DFT results

[r2SCAN meta-GGA] SrAuBi in I41md: density of states N(E) averaged over approximately EF ± 0.2 eV = 0.336 states/eV per atom
[MGGAC] RuIr in P4/nmm, #129: density of states N(E) averaged over approximately EF ± 0.2 eV = 0.864 states/eV per atom, ⟨vF⟩ = 6.630 10⁵ m/s
[LDA (VWN)] TiPt2Se6 in P-3m1, #164, at p = 4 GPa: density of states N(E) averaged over approximately EF ± 0.2 eV = 0.281 states/eV per atom
[DFT (PBEsol)] Mo2RhCu in P4/mmm, on the lattice of Mo2RhPt: density of states N(E) averaged over approximately EF ± 0.2 eV = 1.069 states/eV per atom, ⟨vF⟩ = 3.485 10⁵ m/s
[DFT-LDA] BaCuSn3 in I4mm, +1% biaxial strain in the (100) plane: density of states N(E) averaged over approximately EF ± 0.2 eV = 0.286 states/eV per atom
[DFT (PBEsol)] SrZrPd2 in P4/mmm, #123, (001) plane strained biaxially by -1%: density of states N(E) averaged over approximately EF ± 0.2 eV = 0.663 states/eV per atom, ⟨vF⟩ = 4.055 10⁵ m/s, E_strain = 1.980 meV per atom, half-trace of the in-plane stress tensor (compression negative) = -1.442 GPa
[LDA (VWN)] ScAgCuSn in F-43m: density of states N(E) averaged over approximately EF ± 0.2 eV = 0.348 states/eV per atom, ⟨vF⟩ = 7.208 10⁵ m/s
[TM] MoPt2 in Immm: density of states N(E) averaged over approximately EF ± 0.2 eV = 0.621 states/eV per atom, ⟨vF⟩ = 5.227 10⁵ m/s
[r2SCAN meta-GGA] L12 MnNi3, (001) plane strained biaxially by -1.6%: density of states N(E) averaged over approximately EF ± 0.2 eV = 0.484 states/eV per atom, ⟨vF⟩ = 4.640 10⁵ m/s, spin polarisation near the Fermi level = -22.36 %, maximum site-projected spin moment = 3.588 μ_B, E_strain = 4.987 meV per atom, half-trace of the in-plane stress tensor (compression negative) = -4.617 GPa [lab value: unstrained MnNi3 (Pm-3m): ordered moment 3.2 μB (for Mn, ordered alloy)]
[r2SCAN meta-GGA] LiCu2Si in Fm-3m, #225: density of states N(E) averaged over approximately EF ± 0.2 eV = 0.215 states/eV per atom, ⟨vF⟩ = 11.01 10⁵ m/s
[r2SCAN meta-GGA] TaCoGe in P4/nmm, #129, -0.75% strain applied along the [001] axis: density of states N(E) averaged over approximately EF ± 0.2 eV = 0.360 states/eV per atom, E_strain = 0.744 meV per atom, uniaxial stress (tension positive) = -2.291 GPa
[DFT (PBEsol)] ZrTiSi in I4/mmm, #139, +2.4% biaxial strain parallel to (001), zero out-of-plane strain: density of states N(E) averaged over approximately EF ± 0.2 eV = 1.019 states/eV per atom, E_strain = 19.14 meV per atom, half-trace of the in-plane stress tensor (compression negative) = 6.987 GPa
[TM] CaCu2Ge2 in I4/mmm, #139: density of states N(E) averaged over approximately EF ± 0.2 eV = 0.308 states/eV per atom
[HSE06 hybrid DFT] HfMoTi2N4 in Pmmm, #47: density of states N(E) averaged over approximately EF ± 0.2 eV = 0.310 states/eV per atom
[r2SCAN meta-GGA] PdIn2 in I4/mcm, -1.6% biaxial strain in the (100) plane: density of states N(E) averaged over approximately EF ± 0.2 eV = 0.364 states/eV per atom, E_strain = 3.842 meV per atom, half-trace of the in-plane stress tensor (compression negative) = -1.645 GPa
[r2SCAN meta-GGA] Ru2Rh2Co in Immm, #71: density of states N(E) averaged over approximately EF ± 0.2 eV = 1.031 states/eV per atom, spin polarisation near the Fermi level = -7.13 %, maximum site-projected spin moment = 1.724 μ_B
[HSE06 hybrid DFT] Ti3Mo2Zn in Cmmm: density of states N(E) averaged over approximately EF ± 0.2 eV = 0.636 states/eV per atom
[rVV10+SOC] TiNb2Mn3 in P4/mmm, #123, +1% strain applied along the [100] axis: density of states N(E) averaged over approximately EF ± 0.2 eV = 0.720 states/eV per atom, maximum site-projected spin moment = 0.160 μ_B, maximum absolute local orbital moment = 0.005 μ_B
[BEEF-vdW] ZrPt2Ag in I4/mmm, #139: density of states N(E) averaged over approximately EF ± 0.2 eV = 0.378 states/eV per atom, ⟨vF⟩ = 5.505 10⁵ m/s, polarization-averaged intraband plasma energy = 4.572 eV, Drude ħω_p (ab-plane component) = 4.216 eV, unscreened plasma frequency along c = 5.211 eV, direction-averaged ρλ = 14.91 10⁻¹⁶ Ω m²
[DFT (PBEsol)] PbMoF6 in R-3m, on the lattice of BaMoF6: density of states N(E) averaged over approximately EF ± 0.2 eV = 1.014 states/eV per atom, spin polarisation near the Fermi level = 100 %, maximum site-projected spin moment = 1.249 μ_B
[OFR2] TiVGe in I4/mmm: density of states N(E) averaged over approximately EF ± 0.2 eV = 0.548 states/eV per atom
[DFT-LDA] Y5SbP4 in Immm, #71: density of states N(E) averaged over approximately EF ± 0.2 eV = 0.137 states/eV per atom
[DFT-LDA] TaNbNi2 in P4/mmm: density of states N(E) averaged over approximately EF ± 0.2 eV = 0.929 states/eV per atom, ⟨vF⟩ = 4.011 10⁵ m/s
[HISS] LaPt4Pd in F-43m, #216: density of states N(E) averaged over approximately EF ± 0.2 eV = 0.371 states/eV per atom